{"formula": "Al3 Ni2", "sg": "No. 164", "case": "calcium diffusion via vacancies, on Ni's site, paired with a vacancy of Ni, rich limits set by the pure elements or spontaneous vacancies, ignoring other compounds", "xc": "r2SCAN meta-GGA", "remark": "this method missed its lab check; an upper bound; diffusion in real samples may be far faster", "diffusion activation energy at the equilibrium vacancy concentration under Ni-rich conditions [eV]": 2.97, "diffusion activation energy at the equilibrium vacancy concentration under Al-rich conditions [eV]": 1.37}
{"formula": "C1 Zr1", "sg": "No. 225", "case": "cadmium diffusion via vacancies, on C's site, paired with a vacancy of C, rich limits set by the pure elements or spontaneous vacancies, ignoring other compounds", "xc": "r2SCAN meta-GGA", "remark": "this method missed its lab check; diffusion in real samples may be far faster", "diffusion activation energy at the equilibrium vacancy concentration under Zr-rich conditions [eV]": 3.27, "diffusion activation energy at the equilibrium vacancy concentration under C-rich conditions [eV]": 4.41}
{"formula": "Al2 Pt1", "sg": "No. 225", "case": "sodium diffusion via vacancies, on Al's site, paired with a vacancy of Al, rich limits set by the pure elements or spontaneous vacancies, ignoring other compounds", "xc": "RPBE on r2SCAN geometries", "remark": "the same calculation in r2SCAN missed its lab check; diffusion in real samples may be far faster", "diffusion activation energy at the equilibrium vacancy concentration under Pt-rich conditions [eV]": 1.33, "diffusion activation energy at the equilibrium vacancy concentration under Al-rich conditions [eV]": 2.65}
{"formula": "RuTi", "sg": "Pm-3m", "case": "Zr migration by the vacancy mechanism, starting from Zr on Ru's site and a vacancy of Ru, whose lowest pair has Zr moved to Ti's site, rich limits set by the pure elements or spontaneous vacancies, ignoring other compounds", "xc": "optB86b-vdW on r2SCAN geometries", "remark": "the same calculation in r2SCAN missed its lab check; a structure wasn't relaxed in its final electronic state; may not be converged with the cell's size; an upper bound; diffusion in real samples may be far faster", "diffusion activation energy at the equilibrium vacancy concentration under Ru-rich conditions [eV]": 6.53, "diffusion activation energy at the equilibrium vacancy concentration under Ti-rich conditions [eV]": 5.00}
{"formula": "C1 Mo1", "sg": "No. 187", "case": "silicon diffusion via vacancies, on Mo's site, paired with a vacancy of Mo, rich limits set by the pure elements or spontaneous vacancies, ignoring other compounds", "xc": "RPBE on r2SCAN geometries", "remark": "the same calculation in r2SCAN missed its lab check; diffusion in real samples may be far faster", "diffusion activation energy at the equilibrium vacancy concentration under Mo-rich conditions [eV]": 7.55, "diffusion activation energy at the equilibrium vacancy concentration under C-rich conditions [eV]": 7.18}
{"formula": "Si2 Zr1", "sg": "No. 63", "case": "scandium diffusion via vacancies, on Zr's site, paired with a vacancy of Zr, axes c < a < b, rich limits set by the pure elements or spontaneous vacancies, ignoring other compounds", "xc": "PBEsol on r2SCAN geometries", "remark": "the same calculation in r2SCAN missed its lab check; diffusion in real samples may be far faster", "diffusion activation energy at the equilibrium vacancy concentration under Zr-rich conditions [eV]": 8.83, "diffusion activation energy at the equilibrium vacancy concentration under Si-rich conditions [eV]": 6.55}
{"formula": "Ni1 Si1", "sg": "No. 62", "case": "platinum diffusion via vacancies, starting from Pt on Si's site and a vacancy of Si, whose lowest pair has Pt moved to Ni's site, axes b < a < c, rich limits set by the pure elements or spontaneous vacancies, ignoring other compounds", "xc": "PBEsol on r2SCAN geometries", "remark": "the same calculation in r2SCAN missed its lab check; may not be converged with the cell's size; diffusion in real samples may be far faster", "diffusion activation energy at the equilibrium vacancy concentration under Ni-rich conditions [eV]": 1.96, "diffusion activation energy at the equilibrium vacancy concentration under Si-rich conditions [eV]": 3.14}
{"formula": "Hf1 N1", "sg": "No. 225", "case": "cadmium diffusion via vacancies, on N's site, paired with a vacancy of N, rich limits set by the pure elements or spontaneous vacancies, ignoring other compounds", "xc": "optB86b-vdW on r2SCAN geometries", "remark": "the same calculation in r2SCAN missed its lab check; diffusion in real samples may be far faster", "diffusion activation energy at the equilibrium vacancy concentration under Hf-rich conditions [eV]": 2.95, "diffusion activation energy at the equilibrium vacancy concentration under N-rich conditions [eV]": 4.61}
{"formula": "WC", "sg": "P-6m2", "case": "Be migration by the vacancy mechanism, on C's site, paired with a vacancy of C, rich limits set by the pure elements or spontaneous vacancies, ignoring other compounds", "xc": "RPBE on r2SCAN geometries", "remark": "the same calculation in r2SCAN missed its lab check; diffusion in real samples may be far faster", "diffusion activation energy at the equilibrium vacancy concentration under W-rich conditions [eV]": 4.58, "diffusion activation energy at the equilibrium vacancy concentration under C-rich conditions [eV]": 4.99}
{"formula": "Al1 Sc1", "sg": "No. 221", "case": "antimony diffusion via vacancies, on Sc's site, paired with a vacancy of Sc, rich limits set by the pure elements or spontaneous vacancies, ignoring other compounds", "xc": "PBEsol on r2SCAN geometries", "remark": "the same calculation in r2SCAN missed its lab check; the whole cell distorts, so it may depend on the cell's size; may not be converged with the cell's size; an upper bound; diffusion in real samples may be far faster", "diffusion activation energy at the equilibrium vacancy concentration under Sc-rich conditions [eV]": 1.92, "diffusion activation energy at the equilibrium vacancy concentration under Al-rich conditions [eV]": 0.99}
{"formula": "TiSi", "sg": "Pnma", "case": "Ge migration by the vacancy mechanism, on Si's site, paired with a vacancy of Si, axes b < c < a, rich limits set by the pure elements or spontaneous vacancies, ignoring other compounds", "xc": "RPBE on r2SCAN geometries", "remark": "the same calculation in r2SCAN missed its lab check; diffusion in real samples may be far faster", "diffusion activation energy at the equilibrium vacancy concentration under Ti-rich conditions [eV]": 3.75, "diffusion activation energy at the equilibrium vacancy concentration under Si-rich conditions [eV]": 5.23}
{"formula": "Al2 Au1", "sg": "No. 225", "case": "lithium diffusion via vacancies, on Al's site, paired with a vacancy of Al, rich limits set by the pure elements or spontaneous vacancies, ignoring other compounds", "xc": "PBEsol on r2SCAN geometries", "remark": "the same calculation in r2SCAN missed its lab check; diffusion in real samples may be far faster", "diffusion activation energy at the equilibrium vacancy concentration under Au-rich conditions [eV]": 2.18, "diffusion activation energy at the equilibrium vacancy concentration under Al-rich conditions [eV]": 2.86}
{"formula": "RuAl", "sg": "Pm-3m", "case": "Ta migration by the vacancy mechanism, starting from Ta on Ru's site and a vacancy of Ru, whose lowest pair has Ta moved to Al's site, rich limits set by the pure elements or spontaneous vacancies, ignoring other compounds", "xc": "r2SCAN meta-GGA", "remark": "this method missed its lab check; an upper bound; diffusion in real samples may be far faster", "diffusion activation energy at the equilibrium vacancy concentration under Ru-rich conditions [eV]": 3.71, "diffusion activation energy at the equilibrium vacancy concentration under Al-rich conditions [eV]": 2.29}
{"formula": "W", "sg": "No. 229", "case": "rhodium diffusion via vacancies, on W's site, paired with a vacancy of W", "xc": "optB86b-vdW on r2SCAN geometries", "remark": "the same calculation in r2SCAN missed its lab check on differences between solutes", "activation energy for diffusion including vacancy formation, thermal equilibrium vacancies [eV]": 4.37, "Q at fixed vacancy concentration [eV]": 1.09}
{"formula": "NbN", "sg": "P-6m2", "case": "Zn migration by the vacancy mechanism, on Nb's site, paired with a vacancy of Nb, rich limits set by the pure elements or spontaneous vacancies, ignoring other compounds", "xc": "RPBE on r2SCAN geometries", "remark": "the same calculation in r2SCAN missed its lab check; diffusion in real samples may be far faster", "diffusion activation energy at the equilibrium vacancy concentration under Nb-rich conditions [eV]": 4.80, "diffusion activation energy at the equilibrium vacancy concentration under N-rich conditions [eV]": 2.89}
{"formula": "Si2 Ti1", "sg": "No. 70", "case": "rhodium diffusion via vacancies, starting from Rh on Si's site and a vacancy of Si, whose lowest pair has Rh moved to Ti's site, axes a < b < c, rich limits set by the pure elements or spontaneous vacancies, ignoring other compounds", "xc": "PBEsol on r2SCAN geometries", "remark": "the same calculation in r2SCAN missed its lab check; diffusion in real samples may be far faster", "diffusion activation energy at the equilibrium vacancy concentration under Ti-rich conditions [eV]": 2.14, "diffusion activation energy at the equilibrium vacancy concentration under Si-rich conditions [eV]": 3.14}
{"formula": "Ta2C", "sg": "P-3m1", "case": "Na migration by the vacancy mechanism, on Ta's site, paired with a vacancy of Ta, rich limits set by the pure elements or spontaneous vacancies, ignoring other compounds", "xc": "r2SCAN meta-GGA", "remark": "this method missed its lab check; diffusion in real samples may be far faster", "diffusion activation energy at the equilibrium vacancy concentration under Ta-rich conditions [eV]": 8.24, "diffusion activation energy at the equilibrium vacancy concentration under C-rich conditions [eV]": 7.14}
{"formula": "Al1 Ni1", "sg": "No. 221", "case": "bismuth diffusion via vacancies, on Al's site, paired with a vacancy of Al, rich limits set by the pure elements or spontaneous vacancies, ignoring other compounds", "xc": "PBEsol on r2SCAN geometries", "remark": "the same calculation in r2SCAN missed its lab check; an upper bound; diffusion in real samples may be far faster", "diffusion activation energy at the equilibrium vacancy concentration under Ni-rich conditions [eV]": 2.40, "diffusion activation energy at the equilibrium vacancy concentration under Al-rich conditions [eV]": 3.52}
{"formula": "Rh1 Si1", "sg": "No. 62", "case": "magnesium diffusion via vacancies, on Si's site, paired with a vacancy of Si, axes b < a < c, rich limits set by the pure elements or spontaneous vacancies, ignoring other compounds", "xc": "RPBE on r2SCAN geometries", "remark": "the same calculation in r2SCAN missed its lab check; diffusion in real samples may be far faster", "diffusion activation energy at the equilibrium vacancy concentration under Rh-rich conditions [eV]": 1.93, "diffusion activation energy at the equilibrium vacancy concentration under Si-rich conditions [eV]": 3.51}
{"formula": "N1 V2", "sg": "No. 162", "case": "zinc diffusion via vacancies, on V's site, paired with a vacancy of V, rich limits set by the pure elements or spontaneous vacancies, ignoring other compounds", "xc": "optB86b-vdW on r2SCAN geometries", "remark": "the same calculation in r2SCAN missed its lab check; a structure wasn't relaxed in its final electronic state; diffusion in real samples may be far faster", "diffusion activation energy at the equilibrium vacancy concentration under V-rich conditions [eV]": 5.32, "diffusion activation energy at the equilibrium vacancy concentration under N-rich conditions [eV]": 3.67}
{"formula": "Al1 Os1", "sg": "No. 221", "case": "zirconium diffusion via vacancies, starting from Zr on Os's site and a vacancy of Os, whose lowest pair has Zr moved to Al's site, rich limits set by the pure elements or spontaneous vacancies, ignoring other compounds", "xc": "r2SCAN meta-GGA", "remark": "this method missed its lab check; an upper bound; diffusion in real samples may be far faster", "diffusion activation energy at the equilibrium vacancy concentration under Os-rich conditions [eV]": 4.22, "diffusion activation energy at the equilibrium vacancy concentration under Al-rich conditions [eV]": 3.33}
{"formula": "N1 Zr1", "sg": "No. 225", "case": "magnesium diffusion via vacancies, on Zr's site, paired with a vacancy of Zr, rich limits set by the pure elements or spontaneous vacancies, ignoring other compounds", "xc": "PBEsol on r2SCAN geometries", "remark": "the same calculation in r2SCAN missed its lab check; diffusion in real samples may be far faster", "diffusion activation energy at the equilibrium vacancy concentration under Zr-rich conditions [eV]": 7.19, "diffusion activation energy at the equilibrium vacancy concentration under N-rich conditions [eV]": 4.22}
{"formula": "Ni2 Si1", "sg": "No. 62", "case": "indium diffusion via vacancies, on Ni's site, paired with a vacancy of Ni, axes b < a < c, rich limits set by the pure elements or spontaneous vacancies, ignoring other compounds", "xc": "RPBE on r2SCAN geometries", "remark": "the same calculation in r2SCAN missed its lab check; diffusion in real samples may be far faster", "diffusion activation energy at the equilibrium vacancy concentration under Ni-rich conditions [eV]": 1.99, "diffusion activation energy at the equilibrium vacancy concentration under Si-rich conditions [eV]": 1.22}
{"formula": "Al1 Mo3", "sg": "No. 223", "case": "nickel diffusion via vacancies, on Mo's site, paired with a vacancy of Mo, rich limits set by the pure elements or spontaneous vacancies, ignoring other compounds", "xc": "optB86b-vdW on r2SCAN geometries", "remark": "the same calculation in r2SCAN missed its lab check; an upper bound; diffusion in real samples may be far faster", "diffusion activation energy at the equilibrium vacancy concentration under Mo-rich conditions [eV]": 5.49, "diffusion activation energy at the equilibrium vacancy concentration under Al-rich conditions [eV]": 5.19}
{"formula": "Os", "sg": "No. 194", "case": "titanium diffusion via vacancies, on Os's site, paired with a vacancy of Os", "xc": "RPBE on r2SCAN geometries", "remark": "the same calculation in r2SCAN missed its lab check on differences between solutes", "activation energy for diffusion including vacancy formation, thermal equilibrium vacancies [eV]": 5.96, "Q at fixed vacancy concentration [eV]": 2.88}
{"formula": "Al1 C1 Ti2", "sg": "No. 194", "case": "zinc diffusion via vacancies, on Al's site, paired with a vacancy of Al", "xc": "PBEsol on r2SCAN geometries", "remark": "the same calculation in r2SCAN missed its lab check; diffusion in real samples may be far faster", "equilibrium-vacancy diffusion activation energy with μ_Al set to bulk Al [eV]": 3.82}